Simulation summary

1. rhombohedral MgHfO$_3$ (R3c): PBE0 static dielectric constant ε$_0$ 15.9
2. SrGa2O4 (P63): HSE06 calculated band-gap energy 4.69 eV [experiment: SrGa2O4 (phase not stated): optical gap 4.7 eV (optical absorption)]
3. Mn5O8 (C2/m): r2SCAN heat of formation -2.08 eV atom⁻¹
4. rhombohedral Mg$_3$HgTe$_4$ (R3m): r²SCAN+rVV10 heat of formation -0.81 eV atom⁻¹
5. hexagonal BaY$_6$Mg$_2$O$_{12}$ (P$\bar{6}$): HSE06 calculated band-gap energy 4.78 eV
6. Ca2VO3 (Immm): r2SCAN modulus of rigidity (G) 82 GPa, Young's modulus E 202 GPa
7. tetragonal Cd$_3$BeSe$_4$ (I$\bar{4}$2m): r2SCAN heat of formation -0.78 eV atom⁻¹
8. VMnGa5 (Cmmm), (120) surface: r2SCAN work function 4.38 eV
9. (001)-oriented tetragonal TaMn$_3$Pd$_{12}$ surface (P4/mmm): r2SCAN surface formation energy 1.64 J/m²
10. rhombohedral LiHfS$_2$ (R3m): r²SCAN, from the Fermi surface mean plasma frequency 4.28 eV
11. Ca2BiF (Cmcm), temperature: 900, bands: hse06, carriers: electrons, doping: 19: AMSET without the carriers' screening of phonons (r²SCAN's bands fitted to HSE06's, with spin-orbit coupling) AMSET electron drift mobility at T = 900 K 20 cm²/(V s), electron drift mobility along the second-best axis at T = 900 K from AMSET 18 cm²/(V s), polar optical phonon (POP) fraction of intrinsic electron scattering at 900 K 98 %, intrinsic electron–polar-phonon scattering rate at 900 K 260.4 per ps, electron drift mobility μ computed using AMSET at a carrier density of 10¹⁹ cm⁻³ and 900 K 18 cm²/(V s), σ (AMSET, n$_e$ = 10¹⁹ cm⁻³, T = 900 K) 29 S/cm
12. Ti2AgC (P63/mmc): Meep, on r²SCAN WGP ER (λ = 193 nm) 19.6 dB, pass-axis transmittance of the wire grid at 193 nm 31 %
13. rhombohedral La$_2$Ga$_2$Se (R$\bar{3}$m): isotropic Eliashberg theory in r²SCAN T$_c$ from the isotropic Eliashberg equations using r2SCAN with any SOC correction applied 0.0 K
14. monoclinic Ni$_3$PdSi$_4$ (P2$_1$/m): r2SCAN e-ph-limited resistivity at 300 K, minimised over current direction 12.20 μΩ·cm
15. orthorhombic Hf$_3$Co$_4$Si$_4$ (Immm), nonmagnetic calculation: r2SCAN bulk elastic modulus 200 GPa
16. monoclinic InGa$_2$Te$_3$ (C2/m): r²SCANh calculated minimum vertical gap between the valence and conduction bands 1.89 eV, calculated band gap with SOC 1.79 eV, density 5.20 g cm⁻³, E$_{hull}$ (compound itself excluded from the hull) 18 meV/atom
17. BaSr2Ti2O7 (I4/mmm): HSE06 calculated minimum vertical gap between the valence and conduction bands 3.55 eV
18. orthorhombic Y$_3$CBi (Cmcm): r2SCAN volume 24.3 Å3/atom
19. rhombohedral Cd$_4$ZnO$_5$ (R3m): r2SCAN lattice thermal conductivity along the a axis at 300 K from the Boltzmann transport equation with r2SCAN 7.21 W/(m K), κ$_{ph}$(300 K) parallel to b from the Peierls–Boltzmann equation at the r²SCAN level 7.21 W/(m K), c-axis phonon thermal conductivity κ$_{ph}$ at T = 300 K (Boltzmann transport equation, r²SCAN meta-GGA) 4.43 W/(m K), Λ at κ$_{cum}$/κ$_L$ = 0.5 (r2SCAN phonon BTE, 300 K) 18.0 nm, direction-averaged phonon thermal conductivity of the isotopically pure crystal at 300 K from the Boltzmann transport equation with r2SCAN 6.41 W/(m K), r2SCAN BTE 4ph share of heat-carrying phonon scattering at T = 300 K 21.8 %
20. monoclinic PdIrO$_4$ (P2/m): r2SCAN max. atomic moment 0.43 μ_B, magnetization 0.00 T, abs((N_↑ − N_↓)/(N_↑ + N_↓)) at E$_F$ 0.00 %, FM stabilisation energy against the most favourable competing order -33 meV per magnetic atom
21. monoclinic MoOs$_2$ (C2/m): r2SCAN heat of formation 0.00 eV atom⁻¹
22. tetragonal Cu$_2$AlBS$_4$ (I$\bar{4}$): ensemble Monte Carlo (on r²SCAN's valleys corrected by HSE06) electron drift velocity reduction from E$_{peak}$ to 2E_peak 23 %, maximum electron drift velocity 1.32 10⁷ cm/s, field E at which electron v$_d$ reaches 90% of v$_{max}$ 56 kV/cm, electron drift mobility in the field direction from Monte Carlo simulation 430 cm²/(V s), field E$_{peak}$ of maximum electron drift velocity 84 kV/cm, average carrier energy for electrons under a 100 kV/cm applied field 0.195 eV
23. monoclinic Sc$_4$ZrO (C2/c): r2SCAN bulk elastic modulus 84 GPa
24. (40$\bar{3}$)-oriented monoclinic Ta$_{12}$MoO$_{33}$ surface (C2): r²SCAN+rVV10 (remark: may be polar) surface formation energy 1.50 J/m²